We ran MACE-MPA-0 (machine-learned potential) on RhTiZr2 (P4/mmm) and found that its formation energy per atom is -0.40 eV/atom.
When Cu3Au-type SnNi3 (under uniaxial strain of +0.8% in the [001] direction) is calculated with r2SCAN+SOC, the DOS near EF (about ±0.2 eV) is 0.669 states/eV per atom, the average Fermi velocity is 1.483 10⁵ m/s, the energy difference ΔE with respect to the unstrained lattice is 0.430 meV per atom and the σ (uniaxial, tension positive) is 1.410 GPa.
When CrRh3 (P63/mmc) is calculated with optB86b-vdW, the DOS near EF (about ±0.2 eV) is 1.053 states/eV per atom, the spin polarisation of the electronic states near the Fermi level is 33.12 % and the maximum site-projected spin moment is 1.075 μB.
When ordered Cd0.25Zn0.75Se0.5Te0.5 (Cm) (+3.6% biaxial strain parallel to (001), zero out-of-plane strain) is calculated with TM, the computed lowest direct bandgap is 0.586 eV.
We ran PET-OMat-S (machine-learned potential) on ordered Ga0.25Al0.75N (R-3m) (under uniaxial strain of -0.75% in the [1-100] direction) and found that its energy difference ΔE with respect to the unstrained lattice is 0.704 meV per atom and its σ (uniaxial, tension positive) is -3.476 GPa.
We ran hybrid DFT (HSE06) on BiLi2K (Pmmn) and found that its average volume per atom is 29.0 A^3/atom.
When AuC2N3 (Cmcm) is calculated with r2SCAN+D3(BJ), the computed lowest direct bandgap is 2.468 eV.
When Ni2ScB2 (C2/c) is calculated with DFT (r2SCAN), the DOS near EF (about ±0.2 eV) is 0.507 states/eV per atom.
When BiBr3 (C2/m) is calculated with WC, the computed lowest direct bandgap is 2.627 eV.
We ran PBEsol+D3(BJ) on MgBaTeSe (Pm) and found that its conduction-band effective mass is 0.51 m_e.
When PbO2 (I4/m) (-4.5% uniaxial strain along [110]) is calculated with hybrid DFT (HSE06), the computed lowest direct bandgap is 1.674 eV, the energy difference ΔE with respect to the unstrained lattice is 5.298 meV per atom and the σ (uniaxial, tension positive) is -1.923 GPa.
When Ta2MgO6 (Amm2) is calculated with hybrid DFT (HSE06) (remark: doubtful), the conduction-band effective mass is 1.49 m_e.
We ran DFT (r2SCAN) on YLa2Mg (P4mm) (biaxial ε∥ = -0.8%, (001) plane) and found that its cell length a is 3.749 angstrom, its unit cell dimension c is 9.305 angstrom, its volumetric mass density is 4.966 g/cm³, its mean nearest-neighbour distance is 3.430 angstrom, its minimum first-shell coordination distance d_min of Y is 3.297 angstrom and its longest Y bond length in the first coordination shell is 3.749 angstrom.
Experiment gives unstrained PbS (Fm-3m) a density of 7.5 g/cm³ (300 K). Experiment gives unstrained PbS (rock salt, Fm-3m) a = 5.97 Å (298 K). We ran DFT-PBEsol on galena (PbS) (Fm-3m) (biaxial ε∥ = -1%, (111) plane) and found that its cell length a is 5.885 angstrom, its volumetric mass density is 7.799 g/cm³, its mean nearest-neighbour distance is 2.943 angstrom, its minimum first-shell coordination distance d_min of S is 2.943 angstrom, its longest S bond length in the first coordination shell is 2.943 angstrom and its strain component in the direction normal to (111) is 1.085 %.
When FeReMn2B4 (Pm) is calculated with PBEsol+DMFT, the long-time d-shell moment in the paramagnet (maximum over sites) is 1.784 μB and the largest equal-time local magnetic moment of any d shell is 2.524 μB.
We ran evGW0@PBEsol on SnIrNb (F-43m) and found that its computed bandgap is 1.00 eV.